First-principles data

Task: estimate the DFT-HSE06 result for Cd at the Al position in L21 TiCu$_2$Al (1 out of 8).
Answer: density of states within about 0.4 eV of the Fermi level 0.309 states/eV per atom

Q: What does DFT-r2SCAN give for the (110) Ga3 Mn1 Ni2 surface [P4/mmm, tetragonal] (7.7 Å thick film)?
A: The net moment is 0.5 μB/atom.

Task: estimate the DFT-PBEsol result for a neutral K antisite on the Au site in As2 Au3 K3 [R$\bar{3}$m, rhombohedral] (periodic cell with 32 atoms).
Answer: calculated gap between filled and empty levels 0.142 eV and calculated widest gap near the Fermi level 0.283 eV

Task: estimate the HISS+SOC result for the (100) Ga4 In1 Sb5 surface [I$\bar{4}$, tetragonal] (4.9 Å thick film).
Answer: calculated band gap 0.6 eV

Q: What does PET-OMat-S (machine-learned potential) give for Zn at the Pd position (site 1 of 3) in Ge2 Ni2 Pd4 Si1 [Amm2, orthorhombic] (1 out of 16)?
A: The substitution energy is 1.0 eV.

Q: What does mBEEF give for CuZrF$_6$ (copper(II) hexafluorozirconate) [C2/m, monoclinic]?
A: The largest spin moment on one atom is 0.830 μB.

Q: What does DFT (LDA) give for Sb at the In position in chalcopyrite copper indium ditelluride (1 out of 8)?
A: The calculated gap between filled and empty levels is 0.000 eV.

Task: estimate the r2SCAN+D3(BJ) result for a two-dimensional structure of SrS$_2$O$_6$ (strontium dithionate) [R3, rhombohedral] (4 monolayers) (remark: doubtful).
Answer: electron affinity 2.1 eV